In2AlAs3 [P3m1] (-1% uniaxial strain along [1-100]) was studied in DFT-PBEsol, where its lattice constant a equals 4.176 Å, its lattice constant c equals 10.31 Å, its density equals 5.096 g/cm³, its mean distance to the nearest neighbour equals 2.534 Å, its shortest distance from In to its first shell of neighbours equals 2.594 Å and its longest distance from In to its first shell of neighbours equals 2.637 Å.

Within DFT-PBEsol, LuNbO4 [P-4m2] is found to have a calculated smallest direct gap of 1.976 eV.